Simulation summary

Calculations on a neutral O vacancy (site 7 of 8) in HfZr2TiO8 in Cm (36-atom cell, from the pure elements) with revTPSS (remark: doubtful: it includes the strain energy of another functional's geometry) yield a ΔE$_f$ of 5.94 eV. With PW91, we obtain for the (100) surface plane of AlKF$_4$ in I$\bar{4}$m2 (18.3 Å film) an electron affinity of 2.73 eV. With GGA-PBEsol, we obtain for neutral V$_{\mathrm{N}}$ (next to 6 Nb) in Nb$_2$TaN$_3$ in P$\bar{6}$m2 (24-atom cell) a mean outward displacement of first-shell atoms from the defect site of 0.012 Å and a maximum displacement of a host atom from its unrelaxed position of 0.014 Å. Calculations on the (101) surface of Ce2O2Te in I4/mmm (3.9 Å film) with GGA-PBE yield a magnetization M of 0.40 μB per atom. Calculations on the (001) surface plane of cubic RbBH$_4$ in F$\bar{4}$3m (7.0 Å film) with PET-OMAD-S+D3(BJ) (machine-learned potential) yield a specific surface energy of 0.22 J m⁻². Calculations on ZnMgO$_2$ in P$\bar{4}$m2 with GGA-PBEsol yield an a-axis length of 3.250 Å and a cell length c of 4.485 Å. Calculations on the (110) surface plane of LaAg$_2$Mg in Fm$\bar{3}$m (10.1 Å film) with r²SCAN+D4 yield a near-Fermi-level density of states (DOS, window half-width ≈ 0.2 eV) of 0.740 states/eV per atom. With MACE-MPA-0 (machine-learned potential), we obtain for neutral V$_{\mathrm{Se}}$ (site 2 of 3) in Ti$_2$SSe$_3$ in P3m1 (24-atom cell, from the pure elements) (remark: doubtful: it includes the strain energy of another functional's geometry) a ΔE$_f$ of 1.95 eV. With HSE06@PBE, we obtain for neutral V$_{\mathrm{O}}$ in t-HfO$_2$ (under +1% of biaxial strain in the (001) plane, 24-atom cell) a computed max. energy gap near E$_F$ of 3.487 eV and a computed energy separation between the highest filled and lowest empty states of 2.250 eV. In the lab, undoped HfO2 (amorphous) shows a band gap of 5.7 eV (electron energy loss spectroscopy). With HSE, we obtain for the (11$\bar{2}$0) surface plane of MgGeN$_2$ in P3m1 (8.0 Å film) an electron affinity of 3.73 eV. Calculations on the (010) surface of Zn5S4Se in Cm (5.7 Å film) with GGA-PBE yield an ionization potential (IP) of 5.92 eV. Calculations on the (010) surface plane of NiFeB$_2$ in Amm2 (7.0 Å film) with DFT-LDA yield a specific surface energy of 3.57 J m⁻².